Simulation summary

| Formula | Space group | Method | Remark | Heat of formation [eV per atom] | experimental value |
|---|---|---|---|---|---|
| Ge2 Lu1 O7 Sc1 | C2, No. 5 | revTPSS | doubtful: it includes the strain energy of another functional's geometry | -2.61 | - |
| Ba1 O6 Sr1 Ti2 | Fm-3m, No. 225 | DFT (r2SCAN) | - | -3.45 | - |
| Al1 P1 | P63/mmc, No. 194 | SG4 | - | -0.27 | Al1 P1 (F-43m): formation enthalpy = -39.8 kcal/mol (298 K) |
| Fe7 Mn1 | I4/mmm, No. 139 | DFT (r2SCAN) | doubtful: it includes the strain energy of another functional's geometry | 0.11 | - |
| Hf3NbMn4 | Pmmm | BEEF-vdW | doubtful: it includes the strain energy of another functional's geometry | -0.15 | - |
| Al3NiRu | P3m1 | DFT-LDA | - | -0.53 | - |
| Hf2 Rh3 Y2 | R-3m, No. 166 | hybrid DFT (HSE06) | doubtful: it includes the strain energy of another functional's geometry | -0.98 | - |
| Co1 P1 S1 | Pmn21, No. 31 | WC | - | -0.71 | - |
| Hf3TiSe8 | R-3m | r2SCAN+D3(BJ) | - | -1.48 | - |
| ZnAl2Te4 | P-42m | r2SCAN+rVV10 | doubtful: it includes the strain energy of another functional's geometry | -0.54 | - |
| Co3 Fe1 S4 Se4 | C2/m, No. 12 | rVV10 | - | -0.35 | - |
| Al1 Fe1 Na2 O4 | P2/m, No. 10 | DFT (r2SCAN) | - | -2.29 | - |
| Ni1 Rh5 | P4/mmm, No. 123 | DFT-LDA | doubtful: it includes the strain energy of another functional's geometry | 0.03 | - |
| Ag4 B4 S1 Se6 Te1 | P1, No. 1 | DFT (PBEsol) | - | -0.06 | - |
| Mg1 Ni1 O2 | P4/mmm, No. 123 | DFT (r2SCAN) | - | -2.09 | - |
| Ga1 O2 Tl1 | Ima2, No. 46 | DFT (r2SCAN) | - | -1.59 | - |